Computed values

At the rSCAN level, the (001) surface of BaSi (Cmcm) (10.2 Å film) (remark: doubtful: it includes the strain energy of another functional's geometry) shows a surface energy σ of 0.52 J/m2.
According to PET-OMAD-S (machine-learned potential), the (100) face of CuYAsP (P4/nmm) (7.6 Å slab) has a surface energy σ of 1.28 J/m2.
At the PET-OMat-S (machine-learned potential) level, the (100) surface of YScInN3 (C2/m) (4.9 Å film) shows a surface energy σ of 2.38 J/m2.
At the DFT-PBEsol level, the (10-10) surface of SnPb2Si3Ge6 (P31m) (18.7 Å film) shows a surface energy σ of 0.56 J/m2.
At the MS2 level, the (111) surface of purple plague (AuAl2) (Fm-3m) (13.9 Å film) (remark: doubtful: it includes the strain energy of another functional's geometry) shows a surface energy σ of 1.25 J/m2.
At the PBE+rVV10L level, the (001) face of LaB₁₂ (Fm3̄m) (11.4 Å slab) (remark: doubtful: it includes the strain energy of another functional's geometry) shows a surface energy σ of 3.49 J/m2.
At the DFT-PBEsol level, the (101) face of NiCoSi₄ (P4/mmm) (9.2 Å slab) shows a surface energy σ of 1.52 J/m2.
According to PET-OMat-S (machine-learned potential), the (112̄0) face of NbTaN₂ (P6̄m2) (7.3 Å slab) has a surface energy σ of 2.68 J/m2.
According to MACE-MPA-0 (machine-learned potential), the (001) surface of W3Ge2Si4 (C2/m) (4.5 Å film) has a surface energy σ of 1.97 J/m2.
At the revTPSS level, the (112̄0) face of CdMg₄S₅ (R3m) (6.1 Å slab) (remark: doubtful: it includes the strain energy of another functional's geometry) shows a surface energy σ of 0.57 J/m2.
According to PET-OMAD-S (machine-learned potential), the (101̄0) face of In₅Mg (P6̄2m) (5.0 Å slab) has a surface energy σ of 0.52 J/m2.
At the PET-OMat-S (machine-learned potential) level, the (100) face of NiPdRuSi₆ (I4mm) (7.8 Å slab) shows a surface energy σ of 1.05 J/m2.
At the PBE+D3 level, the (010) face of monoclinic NaOH (5.1 Å slab) (remark: doubtful: it includes the strain energy of another functional's geometry) shows a surface energy σ of 0.74 J/m2.
According to PBE+D3(BJ), the (112̄0) face of ZnMgO₂ (P3m1) (6.6 Å slab) (remark: doubtful: it includes the strain energy of another functional's geometry) has a surface energy σ of 1.37 J/m2.
At the MACE-MPA-0 (machine-learned potential) level, the (001) face of NiLaMg₂ (Cmcm) (4.1 Å slab) shows a surface energy σ of 1.00 J/m2.
According to DFT-PBE, the (001) face of NbTi₂N₃ (I4/mmm) (19.4 Å slab) has a surface energy σ of 1.28 J/m2.